DFT results

[r²SCAN+rVV10] Co1 Ni2 Pt1 (space group I4/mmm, #139): density of states within about 0.4 eV of the Fermi energy = 0.981 states/eV per atom, spin polarization near the Fermi level = -71.35 %, maximum site-projected spin moment = 2.049 Bohr magnetons
[DFT-HSE06] GeSi15 (space group R3), Sb substituting for Si (site 5 of 7), 1 in 30: density of states within about 0.4 eV of the Fermi energy = 0.162 states/eV per atom
[DFT-r2SCAN] CaPd4Bi2 (space group P42/mnm): cell volume per atom = 21 A^3/atom
[DFT-PBEsol] La3Bi2Te (space group Immm), neutral Bi-on-Te antisite, 30-atom cell: density of states within about 0.4 eV of the Fermi energy = 0.388 states/eV per atom
[DFT-PBEsol] Al1 Ba1 Ge1 (space group P-6m2, #187), neutral germanium antisite on the aluminum site (Ge(Al)), 24-atom host supercell: density of states within about 0.4 eV of the Fermi energy = 0.507 states/eV per atom
[r²SCAN+D3(BJ)-ATM] LaTaO4 (space group Cmc21), Sn substituting for Ta, 1 in 4: total spin magnetic moment of the cell = 1 Bohr magnetons, maximum site-projected spin moment = 0.664 Bohr magnetons
[MS1] Ca1 F12 Sb2 (space group P-1, #2): computed Eg (direct) = 5.720 eV
[DFT-PBEsol] Ir1 Pt2(10-10) slab (space group P-3m1, #164), film 7.2 angstroms in thickness: work function = 5.6 eV
[DFT (LDA)] Ni2ZnSn3Pb (space group Cm) (remark: doubtful: it includes the strain energy of another functional's geometry): enthalpy of mixing ΔH_mix from the R-3m end members Ni2ZnSn4 and Ni2ZnPb4 = 5.043 meV/atom
[r²SCAN+D3(BJ)-ATM] YGaF6 (space group Fm-3m), (001) surface, 12.2 Å film: IP = 8.9 eV
[DFT-r2SCAN] Y4ZnGa3 (space group Pmm2): density of states within about 0.4 eV of the Fermi energy = 0.808 states/eV per atom
[MS1] Mo1 S4 Zr1 (space group P-3m1, #164), neutral vacant sulfur site (Vac(S)) (site 3 of 4), 48-atom host supercell, chemical potentials taken from the elemental phases (remark: doubtful: it includes the strain energy of another functional's geometry): energy of formation = 3.3 eV
[DFT-PBEsol] ordered RbSr0.5Ca0.5As (space group P-4m2, #115), silicon on the arsenic site (Si(As)), on 1 of 8 sublattice sites: ΔE_sub = 2.7 eV
[HISS+SOC] Bi3GaO6 (space group P21/c), (001) surface, 4.1 Å film (remark: doubtful: the cell's symmetry or starting geometry may have kept it from a lower structure): electron affinity = 3.1 eV
[DFT-PBEsol] Ga2 La3 Rh4 (space group C2/m, #12) (remark: without LO-TO splitting): highest Γ-point phonon frequency = 237 cm⁻¹
[evGW0@PBEsol] Br1 H1 I1 K1 (space group Pm, #6): computed largest spacing between adjacent energy levels near the Fermi level = 6.311 eV, computed energy separation between the highest filled and lowest empty states = 6.311 eV
[SevenNet-l3i5 (machine-learned potential)] Ir2 Ni1(001) slab (space group I4/mmm, #139), film 10.8 angstroms in thickness: E_surf = 2.9 J m⁻²
[DFT-r2SCAN] CsLaTe2 (space group R3m), Bi substituting for Te (site 1 of 2), 1 in 14: length of lattice vector a = 4.774 Å, c-axis lattice parameter = 26.98 Å, mean distance between the dopant and its 3 nearest neighbours = 3.322 Å, atomic volume change ΔΩ/Ω0 = 0.680 %
[v2-sregTM] AsP (space group P3m1), sheet, 4 layers (remark: doubtful: the smearing may have much effect on the result): IP = 5.5 eV
[DFT-HSE06] K3NaP2O6F2 (space group P-3m1): computed largest spacing between adjacent energy levels near the Fermi level = 6.366 eV, computed energy separation between the highest filled and lowest empty states = 6.366 eV
[mBJ] ordered Hg0.2Zn0.8S0.2Se0.8 (space group F222, #22): median optical transition energy E_med = 6.342 eV
[DFT-r2SCAN] La5As4Sb (space group Immm): length of lattice vector a = 4.426 Å, cell parameter along the b axis = 6.288 Å, c-axis lattice parameter = 22.20 Å
[SevenNet-0 (machine-learned potential)] ordered Cd0.25Hg0.25Zn0.5S (space group Pm, #6), neutral vacant sulfur site (Vac(S)) (next to 1 Cd, 2 Hg and 1 Zn), 32-atom host supercell, chemical potentials taken from the elemental phases: energy of formation = 1.2 eV
[BEEF-vdW] Co1 Cu2 Ni3(11-20) slab (space group P3m1, #156), film 7.4 angstroms in thickness (remark: doubtful: it includes the strain energy of another functional's geometry): E_surf = 2.0 J m⁻²
[PET-OMat-S (machine-learned potential)] Cu1 Mg1 Sc1 Zn1 (space group F-43m, #216): Voigt–Reuss–Hill shear modulus = 37.60 GPa, E_Hill = 96.27 GPa, elastic constant C11 = 99.80 GPa, elastic constant C12 = 59.66 GPa, elastic constant C44 = 57.16 GPa, polycrystalline Poisson's ratio ν (Hill average) = 0.280
[DFT-r2SCAN] Cu1 S2 Sb1(110) slab (space group C2/c, #15), film 14.7 angstroms in thickness: electron affinity = 4.4 eV; vs experiment: Cu1 S2 Sb1 (Pnma): electron affinity 3.43 eV (XPS)
[DFT-r2SCAN] Ca2MgNi2 (space group P4/mbm), neutral Mg vacancy, 30-atom cell: average displacement of first-nearest-neighbor atoms away from the defect site = 0.277 Å, maximum change in position of a host atom = 0.290 Å
[DFT-r2SCAN] Ni2 Sc1 Ti1(110) slab (space group P4/mmm, #123), film 4.3 angstroms in thickness: density of states within about 0.2 eV of the Fermi energy = 0.986 states/eV per atom
[DFT-PBEsol] Fe3 V1 (space group Fmmm, #69) (remark: doubtful): cell volume per atom = 11 A^3/atom
[LDA+U] Ba1 Cu1 O4 (space group P-1, #2) (remark: doubtful): directionally averaged hole effective mass (harmonic mean) = 2.395 m_e
[PET-OMAD-S (machine-learned potential)] As5 Bi3 Se12 (space group Pm, #6): max. Γ phonon freq. (computed cell) = 244.6 cm⁻¹
[MS1] Ba3ZrFe2O9 (space group P-3m1), Ca substituting for Ba (site 2 of 2), 1 in 9 (remark: doubtful: it includes the strain energy of another functional's geometry): ΔE_sub = -2.0 eV